DFT results

At the revPBE level, TaNb2C3 [R32] (+3% uniaxial strain along [0001]) shows a lowest q = 0 optical phonon frequency ν_opt (minus sign if imaginary) of 134.0 1/cm.
According to LDA, SnC₇ [P-43m] has an incompressibility of 300 GPa.